{"formula": "reaction Ir(CH2CHCHCH2)(Cp)* → Ir(CH2CHCHCH2)* + (Cp)* on Ir(111) precovered with 5.6 CO per nm²", "case": "cell cross-section 1.61 nm^2", "xc": "harmonic transition-state theory on rev-vdW-DF2", "remark": "this method missed its lab check on clean surfaces' barriers; any barrier to entering the layer is left out; the saddle is mainly another motion than the bond's breaking; may be too fast, as any rise to the separated fragments isn't counted", "log10 of the probability of reaction per impinging gas molecule at 300 °C, provided the layer does not block it": -5.1}
{"formula": "bond-breaking step HCOOH* → CHOH* + oxygen adatom on molybdenum (321) with a preadsorbed CH2CHCH2 density of 2.7 nm⁻²", "case": "cell cross-section 1.11 nm^2", "xc": "harmonic transition-state theory on r2SCAN+rVV10//rev-vdW-DF2", "remark": "the same calculation in rev-vdW-DF2 missed its lab check on clean surfaces' barriers; any barrier to entering the layer is left out", "log10 of the probability of reaction per impinging gas molecule at 300 °C, provided the layer does not block it": 0.0}
{"formula": "reaction Ru(CH2CHCHCH2)(PhEt)* → Ru(CH2CHCHCH)(PhEt)* + H* on Ru(0001) precovered with 7.5 CO per nm²", "case": "1.59 nm² cell, PhEt: ethylbenzene", "xc": "harmonic transition-state theory on optB88-vdW//rev-vdW-DF2", "remark": "the same calculation in rev-vdW-DF2 missed its lab check on clean surfaces' barriers; may be too fast, as any rise to the separated fragments isn't counted", "log10 of the probability of reaction per impinging gas molecule at 300 °C, provided the layer does not block it": 0.0}